{"formula": "GeSi₅C₅Sn", "sg": "P3m1", "case": "under an applied pressure of 10 GPa", "xc": "BLYP", "DOS within ~0.4 eV of E_F [states/eV per atom]": 0.115}
{"formula": "Ba₂Zn₄AlGaSn₂", "sg": "Amm2", "xc": "GAM", "DOS within ~0.4 eV of E_F [states/eV per atom]": 0.366, "E_mix (ref. BaZn₂AlSn and BaZn₂GaSn, both I4mm) [meV per atom]": -1.678}